Relaxed structures from a DFT study of Ag on Zn's site next to Na on Zn's site in ZnS (F-43m)

They can include metastable forms and reference structures, such as a clean host or a free molecule. Learned potentials proposed many of the starting structures, and made any amorphous part.

A periodic cell (AgNaS128Zn126), relaxed in DD-r2SCAN (18.4% exact exchange):
256
Lattice="-10.7866 10.7866 10.7866 10.7866 -10.7866 10.7866 10.7866 10.7866 -10.7866" pbc="T T T"
S 9.436 9.424 -9.425
Zn 10.796 8.08 -8.081
Zn 8.096 10.776 -8.066
S 6.755 9.429 -6.713
Zn 5.392 5.399 -5.393
Zn 16.179 5.392 -5.384
Zn 8.137 8.062 -5.386
S 6.609 12.319 -4.176
S 12.222 6.606 -4.131
S 9.601 9.303 -4.077
S 6.743 6.736 -4.042
S 4.072 9.429 -4.031
Ag 7.669 10.472 -3.116
Zn 10.972 7.927 -2.76
Zn 13.532 5.331 -2.693
Zn 8.098 5.403 -2.687
Zn 2.719 10.776 -2.689
Zn 5.362 13.521 -2.676
Zn 2.681 16.192 -2.677
Zn 5.399 8.062 -2.648
S 6.731 4.037 -1.358
S 14.861 6.693 -1.351
S 12.199 9.331 -1.412
S 14.845 1.347 -1.345
S 12.137 4.029 -1.35
S 4.017 6.703 -1.344
S 9.446 6.744 -1.339
S 1.36 9.424 -1.35
S 4.065 12.124 -1.336
S 1.351 14.827 -1.335
S 6.708 9.303 -1.184
Na 9.655 9.931 -1.13
Zn 5.384 0.014 -0.004
Zn 10.777 0.011 -0.008
Zn 16.196 0.009 0.01
Zn 2.669 2.678 0
Zn 8.079 2.697 0
Zn 13.489 2.691 0.001
Zn 5.345 5.336 -0.002
Zn 0.002 5.392 0.001
Zn 10.782 5.38 -0.003
Zn 16.2 5.36 -0.005
Zn 13.448 8.029 -0.046
Zn 2.704 8.081 0.011
Zn 0.007 10.769 -0.005
Zn 5.41 10.775 0.025
Zn 2.71 13.473 -0.001
Zn -0.001 16.179 0.003
Zn -0.007 21.555 0.009
Zn 8.025 7.927 0.187
S 4.034 -1.329 1.339
S 12.125 1.35 1.34
S 14.842 4.034 1.349
S 1.352 12.124 1.333
S 4.063 14.825 1.339
S 1.355 17.522 1.347
S 9.436 -1.332 1.351
S 14.849 -1.333 1.361
S 1.332 1.337 1.353
S 17.546 1.346 1.366
S 6.733 1.351 1.352
S -1.336 4.04 1.353
S 4.007 4.008 1.364
S 9.435 4.029 1.352
S 6.654 6.606 1.437
S 1.345 6.735 1.356
S 12.142 6.703 1.357
S 9.373 9.332 1.414
S 4.038 9.43 1.369
S 6.78 12.143 1.352
Zn 5.372 -2.662 2.699
Zn 10.787 -2.66 2.715
Zn 16.19 -2.69 2.713
Zn 2.692 0.003 2.699
Zn 8.089 0.012 2.703
Zn 13.47 0.007 2.685
Zn -0.002 2.687 2.711
Zn 5.378 2.683 2.709
Zn 10.786 2.691 2.704
Zn 16.193 2.698 2.705
Zn 8.092 5.331 2.746
Zn -2.679 5.405 2.682
Zn 2.683 5.383 2.711
Zn 13.486 5.368 2.701
Zn 10.739 8.029 2.664
Zn 0.001 8.086 2.702
Zn 5.374 8.076 2.721
Zn 8.097 10.723 2.687
Zn 2.698 10.79 2.693
Zn -0.002 13.465 2.671
Zn 5.413 13.481 2.691
Zn 2.709 16.17 2.685
S 1.368 -1.357 4.04
S 6.743 -1.337 4.048
S 14.803 1.362 4.019
S 14.828 6.742 4.043
S 1.338 9.457 4.035
S -1.36 12.137 4.032
S 4.059 12.131 4.032
S 1.362 14.795 4.009
S -1.345 17.49 4.019
S 9.444 -3.987 4.088
S 12.146 -1.333 4.064
S -1.337 1.338 4.066
S 4.031 1.345 4.061
S 9.44 1.347 4.06
S 1.337 4.038 4.064
S 6.73 4.002 4.079
S 12.134 4.033 4.057
S -1.345 6.739 4.056
S 4.026 6.73 4.064
S 9.434 6.693 4.076
S 6.72 9.423 4.063
S 12.088 9.392 4.058
Zn -0.004 16.122 5.347
Zn 2.719 -2.71 5.375
Zn 8.082 -2.661 5.429
Zn 13.498 -2.69 5.405
Zn 0.023 -0.011 5.412
Zn 5.392 0.001 5.396
Zn 10.796 0.009 5.411
Zn 16.151 0.027 5.366
Zn -2.677 2.734 5.364
Zn 2.689 2.694 5.414
Zn 8.087 2.673 5.426
Zn 13.49 2.698 5.408
Zn -5.392 5.391 5.396
Zn 0 5.39 5.415
Zn 5.401 5.392 5.394
Zn 10.78 5.36 5.415
Zn 13.468 8.048 5.42
Zn -2.699 8.088 5.395
Zn 2.698 8.125 5.374
Zn 8.088 8.076 5.383
Zn -5.387 10.78 5.402
Zn -0.006 10.801 5.386
Zn 5.395 10.787 5.394
Zn -2.708 13.487 5.378
Zn 2.708 13.47 5.38
S 12.135 -4.056 6.724
S 6.746 -4.047 6.746
S 4.062 -1.363 6.722
S 4.048 4.057 6.742
S -4.042 6.738 6.746
S 6.745 6.74 6.748
S 1.339 6.796 6.712
S 4.046 9.45 6.745
S 9.439 9.44 6.723
S -1.362 9.459 6.729
S -4.061 12.142 6.728
S 1.35 12.137 6.735
S 6.765 12.128 6.726
S -1.36 14.823 6.733
S 4.077 14.788 6.732
S 9.444 -1.331 6.766
S 6.725 1.341 6.767
S 12.151 1.346 6.761
S 1.35 1.356 6.782
S -1.329 4.024 6.788
S 9.434 4.023 6.771
S 14.806 4.083 6.752
S 12.112 6.733 6.759
Zn 2.779 5.53 8.018
Zn 8.098 -5.4 8.083
Zn 13.466 -5.409 8.079
Zn 5.381 -2.711 8.089
Zn 10.796 -2.705 8.085
Zn 2.685 -0.064 8.099
Zn 8.081 0.001 8.107
Zn 5.368 2.694 8.104
Zn 10.795 2.684 8.109
Zn 0.151 2.825 8.133
Zn -2.687 5.399 8.101
Zn 8.082 5.387 8.1
Zn -5.394 8.088 8.089
Zn -0.002 8.126 8.078
Zn 5.428 8.126 8.084
Zn 10.768 8.097 8.093
Zn -2.707 10.799 8.082
Zn 2.702 10.799 8.09
Zn 8.105 10.788 8.082
Zn -5.411 13.487 8.081
Zn -0.002 13.483 8.081
Zn 5.424 13.46 8.089
S 6.769 -6.763 9.435
S 12.123 -6.751 9.434
S 9.442 -4.047 9.433
S 6.721 -1.347 9.441
S 9.438 1.339 9.45
S 3.996 1.358 9.445
S 6.725 4.04 9.447
S 1.417 4.284 9.387
S -6.732 6.739 9.443
S 9.432 6.739 9.444
S -1.366 6.797 9.422
S 4.087 6.8 9.446
S 12.132 9.43 9.438
S -4.06 9.459 9.427
S 1.349 9.455 9.438
S 6.765 9.456 9.446
S -6.756 12.137 9.429
S -1.359 12.141 9.429
S -4.001 4.024 9.459
S -0.728 1.697 10.061
Zn 2.608 2.789 10.672
Zn 8.107 -8.102 10.797
Zn 8.091 -2.69 10.77
Zn 5.379 0.03 10.766
Zn 8.087 2.694 10.779
Zn -5.373 5.39 10.788
Zn 5.369 5.384 10.788
Zn -0.001 5.505 10.788
Zn -8.087 8.086 10.789
Zn -2.71 8.126 10.787
Zn 2.714 8.126 10.789
Zn 8.083 8.082 10.798
Zn -2.656 2.825 10.94
S 0.756 1.564 11.545
S 6.758 -4.053 12.113
S 4.056 -1.394 12.09
S 9.437 -1.357 12.133
S 6.736 1.341 12.128
S 3.987 4.013 12.115
S 9.433 4.036 12.125
S 6.723 6.731 12.136
S -4.077 6.796 12.128
S -1.401 4.284 12.205
S 1.366 6.798 12.154
Zn 5.385 2.698 13.442
Zn -0.117 2.789 13.396
Zn 5.418 -2.738 13.47
Zn 8.089 -0.009 13.477
Zn 2.688 5.405 13.477
Zn 8.078 5.378 13.468
Zn -2.771 5.53 13.567
Zn 2.946 -0.341 13.735
S 6.751 -6.703 14.808
S 6.73 -1.355 14.823
S 4.019 1.345 14.807
S -1.343 1.358 14.784
S 1.326 4.013 14.775
S 6.714 4.034 14.814
S -4.046 4.057 14.837
S -6.724 6.73 14.814
S 4.041 6.739 14.829
Zn -0.023 0.03 16.168
Zn -2.684 2.694 16.156
Zn 2.654 2.699 16.173
Zn 0 5.384 16.157
S 4.035 -1.355 17.518
S 1.34 1.341 17.524
S -1.341 4.04 17.513
S 4.026 4.034 17.503
Zn 2.689 -0.009 18.878
Zn -0.009 2.694 18.876
S -1.338 1.339 20.227

A periodic cell (AgNaS128Zn126, charge -1, net moment 1 μB), relaxed in DD-r2SCAN (18.4% exact exchange):
256
Lattice="-10.7866 10.7866 10.7866 10.7866 -10.7866 10.7866 10.7866 10.7866 -10.7866" pbc="T T T"
S 9.439 9.439 -9.428
Zn 10.789 8.084 -8.081
Zn 8.095 10.787 -8.071
S 6.753 9.436 -6.723
Zn 5.396 5.39 -5.389
Zn 8.117 8.058 -5.397
Zn 13.488 8.075 -5.396
Zn 5.407 10.787 -5.379
Zn 10.802 10.759 -5.389
S 12.173 6.661 -4.095
S 9.533 9.331 -4.12
S 6.682 12.282 -4.103
S 6.74 6.732 -4.045
S 4.063 9.436 -4.032
Zn 10.788 2.703 -2.694
Zn 8.095 5.396 -2.691
Zn 13.505 5.371 -2.699
Zn 10.839 8.02 -2.737
Zn 5.389 8.058 -2.668
Zn 2.714 10.787 -2.691
Ag 8.04 10.798 -2.746
Zn 5.353 13.54 -2.676
S 12.258 9.298 -1.484
S 6.737 4.036 -1.351
S 14.869 6.698 -1.354
S 14.835 1.347 -1.342
S 9.442 1.35 -1.343
S 12.139 4.041 -1.345
S 4.015 6.705 -1.343
S 9.437 6.731 -1.349
S 6.666 9.331 -1.253
S 1.357 9.439 -1.347
S 4.056 12.136 -1.341
S 1.35 14.831 -1.346
Na 10.689 10.764 -0.096
Zn 5.395 0.005 -0.004
Zn 10.79 0.005 0.005
Zn 16.184 -0.001 0.006
Zn 21.565 -0.001 0.006
Zn 2.681 2.683 -0.004
Zn 8.091 2.703 0.002
Zn 13.484 2.699 0.003
Zn 18.884 2.687 0.007
Zn 5.368 5.361 0.001
Zn 10.785 5.405 0
Zn 2.704 8.084 0.004
Zn 13.498 8.065 -0.029
Zn 5.396 10.759 0.016
Zn 2.704 13.481 0
Zn 8.049 8.02 0.054
S 4.049 -1.343 1.342
S 9.445 -1.347 1.349
S 6.743 1.349 1.347
S 1.344 6.74 1.347
S 1.351 12.129 1.341
S 6.739 12.141 1.346
S 4.042 14.836 1.35
S 1.346 17.526 1.345
S 14.837 -1.349 1.356
S 1.34 1.343 1.352
S 12.141 1.347 1.355
S 17.533 1.344 1.357
S -1.347 4.044 1.351
S 4.023 4.019 1.352
S 9.441 4.041 1.353
S 14.834 4.041 1.352
S 6.69 6.661 1.387
S 12.137 6.739 1.352
S 4.025 9.429 1.374
S 9.301 9.298 1.472
Zn 5.393 -2.687 2.701
Zn 10.792 -2.696 2.7
Zn 16.19 -2.691 2.711
Zn 2.703 0 2.693
Zn 8.099 0.005 2.692
Zn 13.488 0 2.703
Zn -0.001 2.695 2.705
Zn 5.39 2.692 2.699
Zn 10.788 2.699 2.698
Zn 16.18 2.697 2.697
Zn 2.696 5.391 2.694
Zn 8.086 5.372 2.719
Zn 13.477 5.398 2.691
Zn 0.004 8.11 2.679
Zn 5.39 8.075 2.703
Zn 10.757 8.065 2.713
Zn 2.692 10.786 2.704
Zn 8.067 10.755 2.71
Zn -0.005 13.47 2.682
Zn 5.396 13.479 2.692
Zn 2.693 16.177 2.697
S 1.373 -1.358 4.026
S 6.755 -1.344 4.036
S 4.044 1.348 4.045
S 9.444 1.347 4.05
S 1.349 4.049 4.043
S 12.138 4.041 4.048
S -1.352 6.774 4.02
S 12.131 9.435 4.035
S -1.354 12.132 4.04
S 4.044 12.135 4.045
S 9.429 12.138 4.036
S 1.351 14.805 4.024
S -1.344 17.492 4.017
S 9.439 -4.035 4.05
S 14.837 -4.04 4.052
S 12.141 -1.349 4.051
S -1.342 1.349 4.057
S 14.838 1.348 4.052
S 6.734 4.023 4.064
S 4.032 6.733 4.056
S 9.432 6.698 4.084
S 1.341 9.443 4.05
S 6.7 9.429 4.079
Zn 10.785 -5.378 5.407
Zn 8.089 -2.693 5.397
Zn 13.496 -2.691 5.404
Zn 5.407 0.002 5.379
Zn 10.791 -0.001 5.399
Zn 2.691 2.692 5.397
Zn 8.092 2.687 5.405
Zn 13.482 2.697 5.394
Zn -2.677 2.754 5.354
Zn 0.017 5.446 5.352
Zn 5.389 5.388 5.398
Zn 10.788 5.374 5.413
Zn -2.7 8.103 5.386
Zn 2.7 8.099 5.394
Zn 8.082 8.082 5.386
Zn -5.39 10.79 5.397
Zn -0.005 10.792 5.396
Zn 5.378 10.788 5.408
Zn 10.779 10.784 5.368
Zn -2.7 13.481 5.392
Zn 2.698 13.479 5.391
Zn 0 16.148 5.369
Zn 5.397 16.175 5.391
S 9.435 -6.74 6.74
S 6.747 -4.05 6.738
S 4.077 -1.358 6.701
S 9.439 -1.347 6.746
S 6.74 1.346 6.746
S 12.143 1.344 6.747
S 1.345 1.355 6.74
S 4.041 4.045 6.744
S -1.352 4.133 6.678
S 14.804 4.077 6.733
S 6.736 6.737 6.748
S -4.056 6.763 6.731
S 1.354 6.758 6.742
S 12.126 6.751 6.74
S -1.35 9.441 6.744
S 9.432 9.438 6.732
S -4.041 12.132 6.747
S 1.346 12.136 6.744
S 6.745 12.133 6.741
S -1.352 14.823 6.739
S 4.063 14.81 6.736
S 12.137 -4.034 6.75
S 9.44 4.029 6.759
S 4.035 9.443 6.757
Zn 0.012 2.798 8.011
Zn 8.09 -5.396 8.09
Zn 13.467 -5.411 8.087
Zn 5.384 -2.705 8.083
Zn 10.789 -2.691 8.097
Zn 2.709 -0.031 8.068
Zn 8.082 -0.005 8.091
Zn 5.383 2.692 8.095
Zn 10.792 2.687 8.099
Zn -2.707 5.417 8.081
Zn 2.704 5.404 8.089
Zn 8.089 5.391 8.091
Zn 13.465 5.414 8.094
Zn -5.402 8.103 8.087
Zn 0 8.094 8.093
Zn 5.395 8.094 8.09
Zn 10.776 8.097 8.084
Zn -2.692 10.791 8.096
Zn 2.691 10.792 8.1
Zn 8.09 10.782 8.083
Zn -5.396 13.481 8.088
Zn 5.404 13.474 8.093
S -1.502 1.645 9.285
S 6.758 -6.757 9.441
S 12.119 -6.755 9.436
S 9.437 -4.043 9.439
S 6.731 -1.349 9.433
S 9.436 1.341 9.436
S 4.035 1.351 9.43
S 6.739 4.046 9.436
S -4.109 4.133 9.435
S 1.361 4.063 9.435
S -1.349 6.747 9.439
S 9.437 6.743 9.438
S -6.768 6.774 9.436
S 4.049 6.752 9.44
S -4.044 9.441 9.438
S 1.348 9.44 9.446
S 6.744 9.44 9.44
S 12.122 9.447 9.435
S -6.748 12.132 9.434
S 9.435 12.128 9.437
Zn 5.411 -5.413 10.789
Zn 10.784 -5.395 10.785
Zn 8.082 -2.69 10.777
Zn 5.367 -0.002 10.781
Zn 10.791 -0.001 10.779
Zn 2.707 2.706 10.812
Zn 8.079 2.687 10.779
Zn -2.777 2.798 10.799
Zn -5.435 5.446 10.804
Zn -0.001 5.39 10.786
Zn 5.406 5.409 10.787
Zn 10.784 5.391 10.785
Zn -8.109 8.109 10.791
Zn -2.695 8.094 10.788
Zn 2.699 8.09 10.794
Zn 8.096 8.095 10.79
S 6.739 -4.035 12.127
S 4.034 -1.351 12.132
S 9.433 -1.339 12.123
S 6.73 1.346 12.127
S 9.435 4.031 12.12
S -1.353 4.063 12.149
S 4.07 4.076 12.137
S 1.35 6.742 12.138
S -4.046 6.757 12.142
S 6.749 6.753 12.138
S 1.416 1.443 12.204
Zn 8.093 -5.373 13.466
Zn 5.381 -2.685 13.473
Zn 2.685 0.027 13.473
Zn 8.08 0.004 13.474
Zn 0.024 2.706 13.495
Zn 5.383 2.696 13.482
Zn -2.698 5.404 13.491
Zn 2.702 5.393 13.49
Zn 8.086 5.375 13.468
S 6.732 -6.709 14.805
S 4.038 -4.037 14.826
S 6.737 -1.343 14.826
S 4.059 1.348 14.847
S -4.044 4.045 14.829
S 6.74 4.04 14.829
S -6.732 6.733 14.82
S 1.349 4.076 14.858
Zn 5.385 -5.377 16.173
Zn 2.685 -2.685 16.169
Zn -2.692 2.692 16.171
Zn 2.695 2.696 16.171
S 4.038 -1.343 17.525
S 1.34 1.346 17.518
S 4.041 4.04 17.528
Zn 2.687 0.004 18.868
Zn -0.009 2.687 18.867

A periodic cell (AgNaS128Zn126, charge -2), relaxed in DD-r2SCAN (18.4% exact exchange):
256
Lattice="-10.7866 10.7866 10.7866 10.7866 -10.7866 10.7866 10.7866 10.7866 -10.7866" pbc="T T T"
Zn 8.103 10.788 -8.103
S 6.772 9.439 -6.772
S 9.438 6.745 -6.74
S 12.129 9.44 -6.739
S 6.737 14.826 -6.737
Zn 10.781 5.416 -5.37
Zn 8.08 8.089 -5.395
Zn 5.399 10.762 -5.4
Zn 10.777 10.785 -5.388
Zn 8.079 13.477 -5.385
Zn 5.386 16.175 -5.387
S 4.143 9.346 -4.144
S 14.832 4.048 -4.039
S 6.77 6.712 -4.05
S 12.132 6.76 -4.025
S 9.428 9.442 -4.04
S 6.735 12.139 -4.046
S 4.047 14.834 -4.048
Zn 5.394 2.699 -2.699
Zn 2.702 5.41 -2.702
Zn 8.099 5.38 -2.695
Zn 13.482 5.396 -2.695
Zn 5.388 8.078 -2.718
Zn 10.774 8.102 -2.686
Ag 2.685 10.813 -2.683
Zn 8.059 10.786 -2.692
Zn 5.396 13.494 -2.671
Zn 2.692 16.161 -2.692
S 4.096 6.689 -1.351
S 1.374 9.19 -1.374
S 4.041 1.35 -1.349
S 6.761 4.022 -1.347
S 12.133 4.043 -1.348
S 17.511 4.025 -1.349
S 1.348 4.051 -1.349
S 9.435 6.742 -1.344
S 6.728 9.436 -1.344
S 9.427 12.133 -1.345
S 1.348 14.834 -1.349
S 1.347 20.22 -1.348
S 4.136 12.25 -1.248
Zn 10.79 0.002 0.009
Zn 16.174 -0.001 0.009
Zn 2.693 2.708 -0.003
Zn 8.1 2.684 0.003
Zn 13.473 2.688 0.006
Zn -0.005 5.411 0.004
Zn 5.413 5.37 0
Zn 10.785 5.395 0
Zn 16.165 5.376 -0.001
Zn 2.695 8.03 -0.017
Zn 8.071 8.097 -0.007
Na 0.022 10.832 -0.02
Zn 5.373 10.806 0.01
Zn 10.777 10.789 -0.004
Zn 2.747 13.533 0.042
Zn 8.075 13.486 0.005
Zn 0.003 16.158 -0.004
Zn 2.695 18.864 0
S 6.734 1.342 1.341
S 17.527 1.349 1.347
S 1.345 1.351 1.344
S 9.438 4.046 1.346
S 14.82 4.034 1.347
S 6.743 6.738 1.35
S 12.137 6.756 1.333
S 4.041 9.423 1.347
S 9.434 9.442 1.343
S -1.339 20.225 1.338
S 9.443 -1.345 1.352
S 14.826 -1.344 1.358
S 12.131 1.346 1.359
S -1.354 4.04 1.353
S 4.049 4.034 1.353
S 1.348 6.698 1.39
S 6.761 12.139 1.376
S -1.355 14.835 1.354
S 4.094 14.912 1.39
S 1.345 17.528 1.351
S -1.465 9.324 1.463
S 1.489 12.29 1.488
Zn 5.395 -2.694 2.699
Zn 10.792 -2.69 2.715
Zn 16.18 -2.698 2.706
Zn 2.686 -0.003 2.689
Zn 8.081 0 2.695
Zn 13.478 0 2.727
Zn -0.004 2.7 2.698
Zn 5.392 2.692 2.696
Zn 10.781 2.699 2.711
Zn 16.171 2.69 2.707
Zn -2.703 5.393 2.702
Zn 2.695 5.375 2.712
Zn 8.088 5.397 2.694
Zn 13.484 5.408 2.681
Zn -0.023 8.068 2.701
Zn 5.38 8.097 2.684
Zn 10.788 8.102 2.683
Zn -2.711 10.758 2.71
Zn 2.722 10.809 2.697
Zn 8.091 10.787 2.705
Zn 0.028 13.511 2.719
Zn 5.395 13.493 2.699
Zn -2.693 16.177 2.693
Zn 2.699 16.198 2.718
Zn -0.002 18.872 2.696
S 6.74 -1.352 4.044
S -1.348 1.349 4.046
S 4.031 1.343 4.034
S 9.41 1.353 4.026
S 6.731 4.052 4.035
S 12.132 4.08 4.012
S 4.045 6.739 4.046
S 9.435 6.765 4.025
S 1.353 9.435 4.035
S 6.742 9.435 4.046
S -1.353 12.141 4.041
S -4.043 14.827 4.042
S 4.048 -4.023 4.063
S 12.129 -1.35 4.058
S 14.832 1.353 4.051
S 1.348 4.025 4.062
S -1.355 6.706 4.08
S -4.081 9.436 4.081
S 4.084 12.142 4.079
S 1.353 14.88 4.091
Zn 5.394 -5.389 5.396
Zn 2.693 -2.686 5.406
Zn 8.102 -2.689 5.406
Zn 13.503 -2.708 5.398
Zn 5.382 -0.002 5.378
Zn 10.776 0.019 5.413
Zn 2.697 2.686 5.402
Zn 8.087 2.707 5.391
Zn 13.457 2.707 5.39
Zn 0 5.376 5.408
Zn 5.39 5.397 5.392
Zn 10.786 5.415 5.367
Zn -2.7 8.087 5.386
Zn 2.69 8.095 5.378
Zn 8.087 8.093 5.39
Zn 13.483 8.087 5.394
Zn -5.41 10.789 5.409
Zn 0.003 10.787 5.364
Zn 5.408 10.785 5.404
Zn -2.691 13.478 5.386
Zn 2.702 13.488 5.383
Zn 8.089 13.478 5.394
Zn -5.39 16.182 5.389
S 12.137 -4.098 6.69
S 6.739 -4.048 6.741
S 9.439 -1.363 6.745
S 4.046 -1.346 6.746
S 1.345 1.341 6.75
S 6.707 1.355 6.702
S 12.034 1.462 6.65
S 4.038 4.048 6.741
S 9.396 4.125 6.692
S -4.046 6.743 6.744
S 1.351 6.742 6.741
S 12.137 6.744 6.739
S 6.723 6.764 6.738
S -1.345 9.442 6.732
S 4.04 9.44 6.74
S 9.441 9.436 6.745
S -4.045 12.136 6.744
S 1.35 12.134 6.732
S -6.737 14.824 6.736
S -1.342 14.823 6.745
S -1.348 4.034 6.752
S -6.754 9.439 6.753
S 6.752 12.13 6.755
Zn 10.743 2.746 8.039
Zn 10.789 -8.078 8.093
Zn 8.074 -5.412 8.091
Zn 10.803 -2.756 8.091
Zn 5.407 -2.692 8.096
Zn 2.704 0.002 8.095
Zn 8.089 0.022 8.065
Zn -0.007 2.688 8.1
Zn 5.403 2.701 8.084
Zn -2.682 5.408 8.089
Zn 2.694 5.396 8.09
Zn 8.068 5.411 8.087
Zn -5.395 8.087 8.09
Zn 0.006 8.1 8.079
Zn 5.381 8.1 8.093
Zn 10.786 8.078 8.091
Zn -8.097 10.788 8.097
Zn -2.692 10.785 8.081
Zn 2.691 10.788 8.082
Zn 8.097 10.783 8.1
Zn 0.007 13.476 8.084
Zn 5.384 13.473 8.089
S 9.3 1.501 9.298
S 9.441 -9.435 9.441
S 9.396 -4.089 9.437
S 4.045 -4.045 9.435
S 6.751 -1.352 9.433
S 1.348 -1.341 9.44
S 4.054 1.347 9.436
S 1.347 4.043 9.439
S -4.013 4.081 9.441
S 6.695 4.093 9.433
S -6.74 6.744 9.436
S 9.435 6.742 9.441
S -1.334 6.756 9.436
S 4.024 6.76 9.441
S -4.043 9.441 9.434
S 1.346 9.446 9.438
S 6.738 9.44 9.444
S -1.341 12.128 9.436
S 4.036 12.128 9.44
Zn 8.088 -8.087 10.79
Zn 2.706 -2.687 10.78
Zn 8.085 -2.718 10.808
Zn 5.422 0 10.783
Zn 2.702 2.689 10.779
Zn 8.067 2.724 10.758
Zn -5.368 5.415 10.787
Zn -0.001 5.396 10.788
Zn 5.37 5.416 10.791
Zn -2.684 8.102 10.785
Zn 2.685 8.102 10.799
Zn 8.09 8.085 10.788
Zn -10.783 10.787 10.782
Zn -5.399 10.784 10.78
S 6.706 -4.081 12.141
S 4.054 -1.345 12.131
S 1.35 1.341 12.127
S 6.745 1.355 12.139
S -1.347 4.046 12.134
S 4.041 4.037 12.128
S 1.343 6.742 12.138
S 6.739 6.745 12.135
S -4.026 6.765 12.138
S -6.746 9.436 12.132
Zn 5.399 -2.7 13.486
Zn 2.705 -0.001 13.478
Zn -0.005 2.684 13.472
Zn 5.4 2.692 13.477
Zn -2.695 5.397 13.484
Zn 2.695 5.38 13.474
S 4.042 -4.044 14.832
S 1.352 -1.346 14.829
S -1.342 1.342 14.838
S 4.042 1.349 14.831
S 1.346 4.022 14.812
S -4.035 4.052 14.842
S -1.351 6.738 14.83
S 4.049 6.712 14.802
Zn 0.005 -0.002 16.185
Zn 2.698 2.699 16.179
Zn -0.001 5.37 16.159
S 1.348 1.35 17.532
S -1.354 4.034 17.524
